Formula & Symmetry & Case & Method & Remark & Result \\
\hline
amorphous InGaZnO$_4$ surface at a coverage of 6.9 OH per nm² & - & F atom (in F5W; bonded to W; accepting an H bond from O; one of 4 alike) of the adsorbed product of the step O-H* + WF6 → O-WF5* + HF, adsorption density 0.86 nm⁻² & PBEsol ΔSCF on r2SCAN+rVV10 geometries & not checked against measurements; one small patch, and a learned potential made the glass; the surface is metastable, as it has a lower form; the product may have lower forms & ΔE$_B$(F 1s) relative to W-bonded F in WF$_6$ gas -3.48 eV \\
conversion of the ring species cyclo[CCHCH(O)CHCHCH]* to cyclo[CCH(O)CHCCHCH]* with release of H* onto W(110) & - & - & RPBE//rev-vdW-DF2 & - & activation energy (E$_a$) relative to the adsorbed reactant state 1.18 eV \\
elementary step CHCO* + * → CH* + CO* on Ru(10$\bar{1}$5) & - & - & r2SCAN+rVV10//rev-vdW-DF2 & the same calculation in rev-vdW-DF2 missed its lab check & activation energy (E$_a$) relative to the adsorbed reactant state 0.68 eV \\
CoAl & #221 & antiphase boundary on (110), displacement vector 1/2[1$\bar{1}$1], after lateral sliding from the ideal structure, 2% in-plane biaxial tensile strain & r2SCAN & rough & excess volume per unit fault area, ΔV/A 0.17 angstrom \\
oxidative addition Rh(acac)(g) + H$_2$(g) → RhH$_2$(acac)(g) & - & acac: acetylacetonate & transition-state theory with Eckart tunneling on PW6B95-D3(BJ)//ωB97X-D3(BJ) & the same calculation in ωB97M-V missed its lab check on rates; in ωB97M-V at 300 °C it's limited by collisions, so only an upper bound; a ground state's spin is unsure; a lower saddle may exist; needs a change of spin, so may be far slower; overstated, as the saddle lies below the reactants; may be far slower at low pressure & singlet-channel log₁₀[k$_∞$(100 °C)/(cm³ molecule⁻¹ s⁻¹)] -8.8; singlet-channel log₁₀[k$_∞$(200 °C)/(cm³ molecule⁻¹ s⁻¹)] -8.8; singlet-channel log₁₀[k$_∞$(300 °C)/(cm³ molecule⁻¹ s⁻¹)] -8.7; singlet-channel log₁₀[k$_∞$(400 °C)/(cm³ molecule⁻¹ s⁻¹)] -8.8 \\
polar orthorhombic (Pca21) Hf0.5Zr0.5O2 with Al on 3.12% of the cation sites, Sc on 3.12% of the cation sites and compensating vacancies on 1.56% of the O sites & - & stress-free, one quasi-random Hf15Zr15AlScO63 cell & LDA & not checked against measurements & bulk modulus (Voigt–Reuss–Hill average) 219 GPa; VRH shear modulus 105 GPa \\
IrTe$_2$ & #5 & crystal structure from r2SCAN, cell edges b, a, c in order of increasing length & PBEsol & without dispersion, so weakly bound layers or chains may lie too far apart & ρλ product (constant mean free path, from the direction-averaged conductivity) 34.8 ×10⁻¹⁶ Ω m² \\
the reaction [CH3][N]1[Si]2[N]([CH3])[C]12[CH3]* → cyclo[C(CH3)N(CH3)SiN(CH3)]* on Ir(111) & - & - & harmonic transition-state theory on rev-vdW-DF2 & this method missed its lab check on barriers; an earlier saddle may be higher; further bonds break past the saddle & log10 k$_{fwd}$ (s⁻¹) at 200 °C -1.0; log10 k$_{fwd}$ (s⁻¹) at 300 °C 0.7; log10 k$_{fwd}$ (s⁻¹) at 400 °C 1.9; common logarithm of the rate constant of the back reaction in s⁻¹ at 300 °C 7.9 \\